Calculated properties

r2SCAN+rVV10 with HSE06 band edges predicts that the face-centered cubic Au(111)/tetragonal Sm2O2Te(103) interface (remark: this method failed a lab check: a barrier's change between two metals on one substrate; 4f levels left out) has a Schottky barrier Φn of 1.19 eV and a Schottky barrier Φp of 0.83 eV.

r2SCAN meta-GGA gives an a-Hf0.7Sm0.3O1.85/GaN stack (remark: a learned potential made the glass) a dielectric film density of 8.267 g cm⁻³ and an electronic dielectric constant of the gate insulator of 3.978.

r2SCAN+rVV10 gives Pnma Ir3Si4(100) on R-3m NaTmS2(10-11) a shortest film–substrate distance of 2.17 Å and an interfacial dipole shift of 1.61 eV.

r2SCAN+rVV10 with HSE06 band edges gives a film of Cr(110) on BeAl2O4(100) (olivine structure) a Schottky barrier Φn of 4.32 eV.

HSE06 hybrid DFT gives F-43m CuBr(100) on P-4m2 InGaAs2(001) [zincblende (100)], fit 3 (remark: not checked against measurements) a valence band step from InGaAs2 to CuBr of 0.16 eV and a conduction band step from InGaAs2 to CuBr of 1.75 eV.

r2SCAN meta-GGA gives an a-LaO1.09N0.27/4H-SiC stack (remark: a learned potential made the glass) a dielectric film density of 5.848 g cm⁻³ and an electronic dielectric constant of the gate insulator of 4.735.

a dielectric-dependent hybrid+SOC gives the Ba0.5Ca0.5Zr0.75Ti0.25O3/La0.5Y0.5LuO3 heterojunction grown on PrScO3(001) (remark: this method failed a lab check: barrier for electrons) a conduction band step from Ba0.5Ca0.5Zr0.75Ti0.25O3 to La0.5Y0.5LuO3 of 2.457 eV.

r2SCAN+rVV10 predicts that a vertical ZrSe2/In2Se3-oct heterostructure of monolayers has an interfacial binding energy (Eb) of 13.30 meV Å⁻², an interlayer distance of 3.393 Å and a dipole-induced potential step at the interface of -0.014 eV.

r2SCAN+rVV10 gives α-Ti3SiC2(0001) deposited on cubic Ge(111) a shortest film–substrate distance of 2.56 Å and an interfacial dipole shift of -0.02 eV.

r2SCAN+rVV10 gives SiO2(100) (P41212) deposited on cubic Fe(110) (remark: an idealized interface; this method failed its lab check) a relaxed-ion interfacial 1/C of -2.1 m²/F and a relaxed-ion EOT penalty of -0.7 Å.

r2SCAN with HSE06 band edges gives the YZn3–AlSb(110) interface (remark: this method failed its lab check) a Schottky barrier Φn of 0.95 eV and a Schottky barrier Φp of 0.63 eV.

r2SCAN+rVV10 with HSE06 band edges predicts that Pnma Tl2BeF4(001) on P21/c LaTaO4(100) has a valence band step from LaTaO4 to Tl2BeF4 of -0.19 eV and a conduction band step from LaTaO4 to Tl2BeF4 of -0.12 eV.